ordered Pt$_{5}$CdAs$_{0.5}$P$_{0.5}$ in I4/mmm, no. 139; PET-OMat-S (machine-learned potential); average volume per atom 16 Å3/atom
InGaAlAs$_{3}$ (010) surface in Cm, no. 8, t$_{film}$ = 6.2 Å; DFT-PBEsol; conduction band minimum below the vacuum level 4.8 eV